## MnCoNi2 (space group F-43m)
LDA (VWN) results
density of states within about 0.2 eV of the Fermi level: 1.865 states/eV per atom
mean Fermi velocity: 1.389 10⁵ m/s
spin polarisation near the Fermi level: -23.30 %
largest spin moment on one atom: 2.602 μB

## EuGe2 (europium digermanide) (space group P6/mmm)
r2SCAN results
remark: doubtful
density of states within about 0.2 eV of the Fermi level: 0.611 states/eV per atom
spin polarisation near the Fermi level: 44.07 %

## C15 TaV2 (space group Fd-3m), -1% uniaxial strain along [001]
r2SCAN+D3(BJ)+SOC results
density of states within about 0.2 eV of the Fermi level: 1.272 states/eV per atom
energy relative to the unstrained cell: 0.649 meV/atom
uniaxial stress, positive in tension: -1.527 GPa

## MoSiAs (space group P4/nmm), on the lattice of NbSiAs
r2SCAN results
density of states within about 0.2 eV of the Fermi level: 0.564 states/eV per atom

## HfTa3C4 (space group Pm-3m), on the lattice of Ta3NbC4
revPBE results
density of states within about 0.2 eV of the Fermi level: 0.279 states/eV per atom

## AgCu (space group P4/mmm), +3% uniaxial strain along [001], other dimensions held
PBEsol results
density of states within about 0.2 eV of the Fermi level: 0.282 states/eV per atom
mean Fermi velocity: 10.05 10⁵ m/s

## MnCoNi6 (space group R-3m)
SCAN results
density of states within about 0.2 eV of the Fermi level: 1.071 states/eV per atom
spin polarisation near the Fermi level: -71.75 %
largest spin moment on one atom: 3.652 μB

## TaSnS4, sheet, +1% biaxial strain in its plane
PBE results
density of states within about 0.2 eV of the Fermi level: 0.418 states/eV per atom
energy relative to the unstrained cell: 1.589 meV/atom
mean in-plane stress, positive in tension: 0.702 N/m

## TaS2, sheet
r2SCAN results
density of states within about 0.2 eV of the Fermi level: 0.738 states/eV per atom

## BaSc2Zr (space group P-6m2)
PBE results
density of states within about 0.2 eV of the Fermi level: 1.453 states/eV per atom

## alpha-calcium, at 2 GPa
r2SCAN results
density of states within about 0.2 eV of the Fermi level: 1.100 states/eV per atom

## YNi2B2C (space group I4/mmm), +3% biaxial strain in the (110) plane
r2SCAN results
density of states within about 0.2 eV of the Fermi level: 0.474 states/eV per atom

## NbW2C2N (space group P3m1)
PBE results
density of states within about 0.2 eV of the Fermi level: 0.207 states/eV per atom

## HfZr2CN2 (space group P3m1)
PBE results
density of states within about 0.2 eV of the Fermi level: 0.292 states/eV per atom
Drude plasma energy (mean over directions): 6.946 eV
Drude plasma energy (in the basal plane): 7.081 eV
Drude plasma energy (along c): 6.668 eV
resistivity times mean free path, ρλ (mean over directions): 9.080 10⁻¹⁶ Ω m²
resistivity times mean free path, ρλ (in the basal plane): 8.711 10⁻¹⁶ Ω m²

## AuSbTe2 (space group R3m), -1.5% biaxial strain in the (0001) plane
r2SCAN results
density of states within about 0.2 eV of the Fermi level: 0.559 states/eV per atom
mean Fermi velocity: 8.377 10⁵ m/s

## CoIrNiAl (space group Pmmm)
r2SCAN results
density of states within about 0.2 eV of the Fermi level: 0.778 states/eV per atom
mean Fermi velocity: 3.302 10⁵ m/s
spin polarisation near the Fermi level: -44.22 %
largest spin moment on one atom: 1.796 μB